DFT results

According to PBE, the (11-20) surface of TaNbC2 in P-6m2 (7.6 Å film) (remark: doubtful: it includes the strain energy of another functional's geometry) has a surface energy of 2.62 J/m2.

According to rev-vdW-DF2, ZrW₃GeSi₄ in Cm, No. 8 has a density of states within about 0.4 eV of the Fermi level of 0.244 states/eV per atom and an energy of mixing from W3Ge2Si4 and W3Zr2Si4 in the C2/m structure of 10.04 meV/atom.

According to MACE-MPA-0 (machine-learned potential), TiSnGe4Si2O16 in Pmm2 has a formation energy of -2.17 eV/atom.

According to AM05, a neutral Al monovacancy (site 3 of 4) in ordered In₀.₂Al₀.₈Sb in P1, No. 1 (30-atom supercell) (remark: doubtful) has a net spin moment of the cell of 0.911 μB.

According to optB88-vdW, a neutral In monovacancy (site 4 of 4) in GaIn₄As₂Sb₃ in Cm, No. 8 (30-atom simulation cell, with respect to the elemental phases) (remark: doubtful: it includes the strain energy of another functional's geometry) has a formation energy of 1.18 eV.

According to PBEsol, ordered In₀.₇₅Al₀.₂₅Se in I4̄2m, No. 121 has a lattice constant a of 7.943 Å, a lattice constant c of 6.492 Å, a density of 5.574 g/cm³, a mean distance to the nearest neighbour of 2.655 Å and a mean distance from Al to its 4 nearest neighbours of 2.427 Å.

According to r2SCAN, Zn replacing Al (6-fold site) in andalusite (Al₂SiO₅) (1/8 substitution) has a lattice constant a of 7.823 Å, a lattice constant b of 7.935 Å, a lattice constant c of 5.595 Å, a mean distance from the doped site to its 6 nearest neighbours of 2.049 Å and a change in volume per atom of 1.717 %.

At the HSE06@PBE level, WSeTe in Pm, No. 6 shows a calculated band gap of 1.27 eV.

According to HSE06, Be₂Li₂GeS in P4mm, No. 99 has a calculated widest gap near the Fermi level of 1.014 eV and a calculated gap between filled and empty levels of 1.014 eV.

At the PBEsol level, a (112̄0) slab of ordered In₀.₅Al₀.₅N in P3m1, No. 156 (thickness t = 9.9 Å) shows an ionization potential of 5.35 eV.

At the PBEsol level, vanadium replacing Ti in ordered Hf₀.₅Ti₀.₅Si in R3̄m, No. 166 (1/8 substitution) shows a density of states within about 0.4 eV of the Fermi level of 0.321 states/eV per atom.

At the PBE+D3(BJ) level, a (110) film of SiO₂ (roughly 12 Å in thickness, outermost O sites occupied by Se) shows an ionization potential of 6.56 eV.

According to SevenNet-l3i5 (machine-learned potential), TaVO₄ in I4̄m2, No. 119 has a lowest optical phonon at the zone centre (negative if imaginary) of 94.62 cm⁻¹.

At the r2SCAN level, Ge replacing P in B₃N₂P in P3m1, No. 156 (1/4 substitution) shows a substitution energy of 2.39 eV.

At the PBE level, CoFe₆Mn in P4/mmm, No. 123 shows a lattice constant a of 5.674 Å and a lattice constant c of 2.827 Å.

At the LDA level, N replacing O in B1 SrO (1/16 substitution) (remark: doubtful) shows a largest spin moment on one atom of 0.704 μB.

According to PBE, a sheet of ordered Bi₂Te₁.₅S₁.₅ has a calculated band gap of 0.48 eV.

According to PET-OMat-S (machine-learned potential), a neutral interstitial C atom in Co₂Ta₄N in Fd3̄m, No. 227 (28-atom simulation cell, with respect to the elemental phases) has a formation energy of 0.15 eV.

According to PBEsol, the (11-20) surface of MgCu3 in R-3m (5.4 Å film) has a mean distance to the nearest neighbour of 2.471 Å, a distance between the film's outermost nuclei of 4.898 Å and a shortest distance between two atoms of 2.400 Å.

At the PBE level, a neutral Ga monovacancy (site 1 of 3) in AlGa₃InSb₅ in Imm2, No. 44 (30-atom supercell) shows a mean outward shift of the defect site's first shell of neighbours of -0.327 Å and a largest shift of a host atom of 0.412 Å.

At the PBEsol level, the (010) surface of InGa4P5 in Cm (5.8 Å film) shows a surface energy of 0.87 J/m2.

According to PBEsol, Ga replacing Si (site 2 of 2) in CoSi in R3, No. 146 (+1.6% biaxial strain in the (111) plane, 1/16 doping) (remark: doubtful) has a net spin moment of the cell of 0.304 μB and a largest spin moment on one atom of 0.029 μB.

At the r2SCAN level, a (112̄0) slab of BeMgO₂ in P3m1, No. 156 (thickness t = 13.5 Å) shows a calculated band gap of 4.03 eV.

According to SevenNet-l3i5+D3(BJ) (machine-learned potential), a (112̄0) slab of LiNbO3-type MgSiO₃ (thickness t = 9.7 Å) has a surface energy of 1.63 J/m2.

At the PET-MAD-S 1.6 (machine-learned potential) level, a (110) slab of fluorite-type Al₂Pt in Fm3̄m, No. 225 (thickness t = 10.5 Å) shows a surface energy of 1.43 J/m2.

At the MS2 level, a neutral O monovacancy in tetragonal scheelite VBiO₄ (24-atom simulation cell, with respect to the elemental phases) (remark: doubtful: it includes the strain energy of another functional's geometry) shows a formation energy of 3.83 eV.

At the PBEsol level, a neutral In interstitial in Al₂InAs₃ in P3m1, No. 156 (54-atom supercell) shows a largest shift of a host atom of 0.342 Å.

At the PBE level, Sn₂Ni₂ZrHf in R3m, No. 160 shows a lattice constant a of 4.336 Å, a lattice constant c of 21.25 Å, a density of 8.993 g/cm³, a mean distance to the nearest neighbour of 2.646 Å and a shortest distance between two atoms of 2.637 Å.

At the PBE level, ZrK₂F₆ in C2/c, No. 15 (remark: doubtful: it includes the strain energy of another functional's geometry) shows a formation energy of -3.39 eV/atom.

At the PBE level, the (11-20) surface of ilmenite-type LiTaO3 in R-3 (5.3 Å film) shows a mean distance to the nearest neighbour of 1.913 Å, a distance between the film's outermost nuclei of 4.478 Å and a shortest distance between two atoms of 1.828 Å.

At the r2SCAN level, GaAl₃As₂Sb₂ in P3m1, No. 156 shows a density of 4.337 g/cm³, a mean distance to the nearest neighbour of 2.518 Å, a lattice constant a of 8.352 Å, a lattice constant c of 6.897 Å, a mean distance from Ga to its 4 nearest neighbours of 2.568 Å and a mean distance from Al to its 4 nearest neighbours of 2.569 Å.

According to r2SCAN, a neutral Ga-on-Sc antisite in GaCu₂ScO₄ in P3̄m1, No. 164 (32-atom simulation cell, with respect to the elemental phases) has a formation energy of 4.47 eV.